Simulation summary

- ordered LiTa$_{0.5}$Nb$_{2.5}$O$_{8}$ (space group P1): MACE-MPA-0 (machine-learned potential) mean atomic volume 12.1 Å³ per atom
- HfTi$_{2}$C$_{2}$N (space group P3m1): vdW-DF3-opt2 ΔH$_{f}$ -1.34 eV/atom
- FrBaF$_{3}$ (space group Pm$\bar{3}$m): PBEsol mean atomic volume 25.5 Å³ per atom
- AgNaSn$_{2}$F$_{6}$ (space group R3): HSE06 (remark: without LO-TO splitting) maximum zone-center phonon frequency (no LO-TO splitting) 462 cm^-1
- LiLu$_{2}$RuO$_{6}$ (space group P2$_{1}$/c): LDA largest atomic spin magnetic moment 1.847 μ_B
- LaAgMo2O8 (space group I-4), at 10 GPa: RS-DDH+SOC computed minimum direct band gap 3.811 eV
- Cu$_{3}$SbS$_{4}$ (space group P$\bar{4}$3m): PET-OMat-S (machine-learned potential) lowest zone-center optical phonon frequency (negative if imaginary) 67.31 cm^-1
- Ti$_{2}$Cu (space group P2$_{1}$/m): r2SCAN average Ti-site bond length (14 nearest neighbors) 2.932 Å
- CSi$_{9}$ (space group Imm2): LDA ΔH$_{f}$ 0.11 eV/atom
- OsRuFe$_{2}$P$_{8}$ (space group C2/m): HSE06 crystallographic density D$_{x}$ 6.706 g cm⁻³, mean nearest-neighbor separation 2.249 Å, length of lattice vector a 9.982 Å, b lattice parameter 5.605 Å, unit-cell edge length c 7.608 Å, β (conventional cell) 130.8 degrees
- K$_{4}$GaBr$_{5}$ (space group I4), +3% biaxial strain in the (001) plane: PBEsol mean atomic volume 35.8 Å³ per atom
- MgVO$_{3}$ (space group Cmcm), -2% uniaxial strain along [001]: HISS computed band gap 5.56 eV